DFT (r2SCAN) gives PbSbO2Cl in Cmcm (at 300 K) a frequency below which heat is carried (50%) of 50 cm-1 and a frequency below which heat is carried (90%) of 346 cm-1.

r2SCAN+rVV10 gives Cs3Sr2USe6 in C2/m (at a temperature of 600 K) a frequency below which heat is carried (50%) of 29 cm-1 and a frequency below which heat is carried (90%) of 88 cm-1.